Calculated properties

When ordered BaHf₀.₅Ti₀.₅RhAs₂ in C222 (on the lattice of Ba2HfTiRh2P4) is calculated with HISS+SOC, the density of states within about 0.2 eV of the Fermi level is 0.294 states/eV per atom.
When 3R-NbSe₂ in R3m is calculated with optB88-vdW, the density of states within about 0.2 eV of the Fermi level is 0.988 states/eV per atom and the mean Fermi velocity is 2.189 10⁵ m/s.
When Fe₂NNiZn in P4/mmm is calculated with optB88-vdW, the density of states within about 0.2 eV of the Fermi level is 0.767 states/eV per atom, the spin polarisation near the Fermi level is -23.31 % and the largest spin moment on one atom is 1.930 μB.
When Pd₅Ta in Cmmm (+2.4% biaxial strain in the (010) plane) is calculated with HSE06, the density of states within about 0.2 eV of the Fermi level is 0.373 states/eV per atom, the energy relative to the unstrained cell is 12.44 meV/atom and the mean in-plane stress, positive in tension is 5.107 GPa.
When C₂NbV₂ in R3̄m is calculated with HISS, the density of states within about 0.2 eV of the Fermi level is 0.327 states/eV per atom.
When Mo₃Nb₂Ta₄ in P3̄m1 (on the lattice of Nb2W4Mo3) is calculated with LDA, the density of states within about 0.2 eV of the Fermi level is 0.830 states/eV per atom.
When HfAg2 in P6/mmm (on the lattice of HfCu2) is calculated with rSCAN, the density of states within about 0.2 eV of the Fermi level is 0.468 states/eV per atom and the mean Fermi velocity is 5.388 10⁵ m/s.
We ran BLYP on GePb in P6₃mc and found that its density of states within about 0.2 eV of the Fermi level is 0.143 states/eV per atom.
When Al₄Rh₂Ru in Cmmm is calculated with r2SCAN, the density of states within about 0.2 eV of the Fermi level is 0.352 states/eV per atom.
When YNi3Ag2 in P6/mmm is calculated with HSE06, the density of states within about 0.2 eV of the Fermi level is 0.431 states/eV per atom.
We ran PBEsol on CuNiSb in P4/nmm (on the lattice of RhNiSb) and found that its density of states within about 0.2 eV of the Fermi level is 0.658 states/eV per atom, its Drude plasma energy (mean over directions) is 5.376 eV, its Drude plasma energy (in the basal plane) is 5.261 eV, its Drude plasma energy (along c) is 5.598 eV, its resistivity times mean free path, ρλ (mean over directions) is 9.274 10⁻¹⁶ Ω m² and its resistivity times mean free path, ρλ (in the basal plane) is 9.002 10⁻¹⁶ Ω m².
We ran HSE06 on BaNiPdSi in R3m (on the lattice of BaPdNiGa) and found that its density of states within about 0.2 eV of the Fermi level is 0.552 states/eV per atom and its mean Fermi velocity is 5.816 10⁵ m/s.
We ran HSE06 on AlCo₂Cu₂ in I4/mmm and found that its density of states within about 0.2 eV of the Fermi level is 0.289 states/eV per atom, its spin polarisation near the Fermi level is -14.70 % and its largest spin moment on one atom is 1.864 μB.
We ran HISS on CuIn₂Pt₃ in P3̄m1 (on the lattice of Pt3Ag2Cu) and found that its density of states within about 0.2 eV of the Fermi level is 0.407 states/eV per atom.
When Ta₅V in P4/mmm (+3% uniaxial strain along [110]) is calculated with HSE06, the density of states within about 0.2 eV of the Fermi level is 1.136 states/eV per atom, the energy relative to the unstrained cell is 9.337 meV/atom and the uniaxial stress, positive in tension is 5.072 GPa.
We ran r2SCAN+rVV10 on Fe₂P₂Y in I4/mmm (on the lattice of YRu2P2) and found that its density of states within about 0.2 eV of the Fermi level is 0.433 states/eV per atom.
When V3Mo2 in R-3m is calculated with LDA, the density of states within about 0.2 eV of the Fermi level is 0.786 states/eV per atom.
When BiMg₂N in R3̄m is calculated with HSE12+SOC, the density of states within about 0.2 eV of the Fermi level is 0.096 states/eV per atom.
We ran WC on AuLiNb in Cmme (at 12 GPa) and found that its density of states within about 0.2 eV of the Fermi level is 0.528 states/eV per atom.
We ran M06-SX on AgCuZr₄ in P4/mmm and found that its density of states within about 0.2 eV of the Fermi level is 0.369 states/eV per atom.
When CaFePtSi₂ in I4̄m2 is calculated with optB88-vdW+SOC, the density of states within about 0.2 eV of the Fermi level is 0.414 states/eV per atom.
We ran LDA on Hf3CN2 in Immm and found that its density of states within about 0.2 eV of the Fermi level is 0.260 states/eV per atom.
We ran AM05+U on B₂Ir₃La in P6/mmm and found that its density of states within about 0.2 eV of the Fermi level is 0.371 states/eV per atom.
When HfAs2 in P4/nmm is calculated with revTPSS, the density of states within about 0.2 eV of the Fermi level is 0.304 states/eV per atom.
When Cu₂NiSc₃ in Cmmm is calculated with r2SCAN+rVV10, the density of states within about 0.2 eV of the Fermi level is 0.637 states/eV per atom.
We ran HISS on Ga₆LaSi in P4/mmm (remark: doubtful) and found that its density of states within about 0.2 eV of the Fermi level is 0.287 states/eV per atom.
When Hf2ZrAlC4 in Pmmm is calculated with r2SCAN, the density of states within about 0.2 eV of the Fermi level is 0.387 states/eV per atom, the shear modulus (Hill average) is 134.7 GPa, the Young's modulus (Hill average) is 336.9 GPa, the Poisson's ratio (Hill average) is 0.250, the longitudinal speed of sound in a polycrystal is 6.714 km/s and the transverse speed of sound in a polycrystal is 3.874 km/s.
When MoNbP₃Ti in R3 is calculated with WC, the density of states within about 0.2 eV of the Fermi level is 0.206 states/eV per atom.
When Au₂BaRh in R3̄m (on the lattice of BaRhCu2) is calculated with BEEF-vdW, the density of states within about 0.2 eV of the Fermi level is 0.708 states/eV per atom and the mean Fermi velocity is 3.773 10⁵ m/s.
When WC-type TeZr (+1.5% uniaxial strain along [11-20]) is calculated with N12-SX, the density of states within about 0.2 eV of the Fermi level is 0.079 states/eV per atom, the energy relative to the unstrained cell is 1.712 meV/atom and the uniaxial stress, positive in tension is 1.466 GPa.
When Ta₃WZr₂ in R3̄m is calculated with LDA, the density of states within about 0.2 eV of the Fermi level is 1.449 states/eV per atom.
When CN₄Nb₃Ti₂ in P6̄m2 is calculated with PBEsol+SOC, the density of states within about 0.2 eV of the Fermi level is 0.540 states/eV per atom.